First-principles data

DFT-r2SCAN predicts that tetragonal Ca4MgPtSi2 (space group #140) has an enthalpy of formation of -0.6 eV/atom. r2SCAN+rVV10 gives trigonal CoSe (space group #164) an enthalpy of formation of -0.2 eV/atom. Experiment gives CoSe (P63/mmc) a formation enthalpy of -14.6 kcal/mol (298 K). r2SCAN+U gives hexagonal LiCr2Re2F15 (space group #182) an enthalpy of formation of -2.7 eV/atom. DFT-r2SCAN gives tetragonal V3MnFe2 (space group #123) an enthalpy of formation of -0.1 eV/atom.